We ran r²SCAN on Cr on C's site in Si2CN4 in Aea2 and found that its distance from the Cr atom to its nearest neighbour, N (charge +2) is 1.60 Å, its displacement of the Cr atom from the lattice site (charge +2) is 1.15 Å, its distance from the Cr atom to its nearest neighbour, N (charge +1) is 1.62 Å, its displacement of the Cr atom from the lattice site (charge +1) is 1.05 Å, its distance from the Cr atom to its nearest neighbour, N (charge 0) is 1.66 Å and its displacement of the Cr atom from the lattice site (charge 0) is 0.95 Å.